Computed values

ordered Zr₀.₅Ti₀.₅GeSi [C2, no. 5] by DFT-PBEsol => calculated E_gap 0.00 eV
CoAgAl2 [P4/mmm], on the lattice of CoCuAl2 by DFT-PBE => calculated E_gap 0.00 eV